At the HSE06 + spin-orbit coupling level, free carriers (electrons) in Y2CrO6 (C2/c, No. 15) shows a Seebeck coefficient at 600 K (doping 1e+18 per cm³) of -797 μV/K, a Seebeck coefficient at 600 K (doping 1e+19 per cm³) of -599 μV/K, a Seebeck coefficient at 600 K (doping 1e+20 per cm³) of -402 μV/K and a Seebeck coefficient at 600 K (doping 1e+21 per cm³) of -212 μV/K.
At the DFT (r2SCAN) level, NaAg(NO2)2 (Fdd2) shows a strongest Raman line of 111 cm-1, a strongest Raman line percent of area of 26, a strongest Raman line efficiency of 680 ×10⁻⁹ per cm per sr, a total Raman efficiency of 2600 ×10⁻⁹ per cm per sr and a mean electronic permittivity of 2.82.